Simulation summary

rhombohedral NbBiFe2O6 in R3, No. 146 by r2SCAN+rVV10 → electron effective mass 2.08 mₑ
monoclinic Te2O2SeS in Pm, No. 6, +2% biaxial (001) strain at constant perpendicular cell length by rev-vdW-DF2 (remark: doubtful: it relaxed to a cell whose proportions differ from the given one's by over 8%) → electron effective mass 0.25 mₑ
orthorhombic CdCa2PSb in Cmc2_1, No. 36, +1% strain along the [100] axis, no transverse cell relaxation by PBEsol (remark: doubtful) → electron effective mass 0.16 mₑ
tetragonal Bi2LaO4Cl in P4/mmm, No. 123 by HISS → electron effective mass 0.30 mₑ
trigonal AgGaO2 (silver gallium oxide) in P3m1, No. 156 by r2SCAN → electron effective mass 0.26 mₑ
monoclinic C3H3BrN2O3 in P2_1/m, No. 11, +1% biaxial (001) strain at constant perpendicular cell length by r2SCAN+D3(BJ) (remark: doubtful) → electron effective mass 4.94 mₑ
rhombohedral TlLaTe2 in R-3m, No. 166 by WC → electron effective mass 0.78 mₑ
tetragonal AuH4WNTe4 in I-4, No. 82 by r2SCAN+D3(BJ) (remark: doubtful: two programs disagree under rev-vdW-DF2) → electron effective mass 1.33 mₑ
rhombohedral GaS (gallium(II) sulfide) in R-3m, No. 166, (10-10) in-plane biaxial strain of +1% by vdW-DF → electron effective mass 0.21 mₑ
monoclinic CuNCO in P2_1/m, No. 11 by mTASK → electron effective mass 1.83 mₑ
triclinic Zn3Mg3S5Se in P1, No. 1 by PBEsol → electron effective mass 0.20 mₑ
orthorhombic Hg4SnSeTe4 in Imm2, No. 44 by HISS+SOC → electron effective mass 0.30 mₑ
trigonal Cu2Mg2Ca3As4 in P-3m1, No. 164 by PBEsol (remark: doubtful: the gap is so narrow that the bands may be inverted) → electron effective mass 0.39 mₑ
monoclinic Lu2Hf2O7 (lutetium hafnate) in C2/m, No. 12 by PBEsol → electron effective mass 0.46 mₑ
triclinic C15H10O2 in P-1, No. 2 by rVV10 (remark: doubtful) → electron effective mass 1.74 mₑ
monoclinic InB3N4 in Cm, No. 8 by rev-vdW-DF2 (remark: doubtful: the gap is so narrow that the bands may be inverted) → electron effective mass 0.26 mₑ
tetragonal XeF2 (xenon difluoride) in I4/mmm, No. 139, +1.5% strain along the [001] axis, no transverse cell relaxation by mBEEF → electron effective mass 1.84 mₑ
monoclinic LiH3O2 in C2/m, No. 12, (001) in-plane biaxial strain of +1.5% by r2SCAN-L → electron effective mass 0.57 mₑ
orthorhombic Ta2LuLaN4O2 in Fmm2, No. 42 by PBEsol → electron effective mass 0.43 mₑ
monoclinic CrCuBaF6 in C2, No. 5 by MGGAC (remark: doubtful) → electron effective mass 5.26 mₑ
delafossite ScCuO2 in R-3m, +4.5% biaxial strain in the (0001) plane, other dimensions held by TPSS → electron effective mass 0.81 mₑ
zinc-blende magnesium selenide, [001]–[110] shear strain: +1.12% by HSE06 → electron effective mass 0.20 mₑ
trigonal HgCa2O3 in P-3m1, No. 164 by HSE06 → electron effective mass 0.40 mₑ
tetragonal MoCu2Se4 in I-42m, No. 121 by rev-vdW-DF2 → electron effective mass 1.17 mₑ